Calculated properties

1. monoclinic VFe3Si2 (space group C2/m, No. 12): r²SCAN net magnetic moment μ 0.00 μB per atom
2. orthorhombic Ta3MnB3 (space group Cmcm, No. 63): r²SCAN net magnetic moment μ 0.25 μB per atom
3. rutile-type magnesium hydride: r²SCAN net magnetic moment μ 0.00 μB per atom
4. rhombohedral Ge3As2Se6 (space group R-3m, No. 166): r²SCAN+rVV10 net magnetic moment μ 0.00 μB per atom
5. orthorhombic PtCrO4 (space group Cmmm, No. 65): r²SCAN net magnetic moment μ 0.33 μB per atom
6. chalcopyrite ZnGeSb2 (space group I-42d): r²SCAN net magnetic moment μ 0.00 μB per atom
7. hexagonal perovskite Ba3ErMn2O9: r²SCAN (remark: 4f moments left out) net magnetic moment μ 0.33 μB per atom
8. CuAu-ordered GaAlAs2 (space group P-4m2): r²SCAN net magnetic moment μ 0.00 μB per atom
9. tetragonal Ca3UAs4 (space group I4/mmm, No. 139): r²SCAN+rVV10 net magnetic moment μ 0.00 μB per atom
10. monoclinic ordered In0.25Al0.75N (space group Cm, No. 8): r²SCAN net magnetic moment μ 0.00 μB per atom
11. rhombohedral La2MgMnO6 (space group R-3, No. 148): HSE06 net magnetic moment μ 0.00 μB per atom
12. orthorhombic InAsTe3 (space group Cmc2_1, No. 36): rev-vdW-DF2 net magnetic moment μ 0.00 μB per atom
13. orthorhombic Zr3Se4 (space group Cmmm, No. 65): r²SCAN net magnetic moment μ 0.00 μB per atom
14. monoclinic ordered Sr0.5Ca0.5H2 (space group P2_1/m, No. 11): r²SCAN net magnetic moment μ 0.00 μB per atom
15. Sc2O2S (space group P63/mmc): r²SCAN net magnetic moment μ 0.00 μB per atom
16. monoclinic InV4Te8 (space group C2/m, No. 12): r²SCAN+rVV10 (remark: the magnetic order is undecided) net magnetic moment μ 0.55 μB per atom